Computed values

Compound, Space group, System, Method, Remark, Isotropic ¹³C hyperfine coupling a [MHz], Axial ¹³C hyperfine coupling b (A∥ = a + 2b) [MHz], Net spin on the atom (in its Voronoi cell) [electrons]
3C-CSi, #216, "Fe_{Si}, 3C polytype, charge 0, spin 2, about C3v symmetry, nucleus: C with 4 Si at 1.88 to 1.89 Å, 4.75 Å from the atom with the most spin, mean of 3 alike", PBEsol on HSE06 geometries, may be spin-contaminated, 1.73, 0.33, 0.008